Simulation summary

Crystal & Symmetry & Case & Theory & Volume [Å³/atom] \\
\hline
NiCoIr$_{2}$ & C2/m & -0.75% uniaxial strain along [100] & HSE06 & 13 \\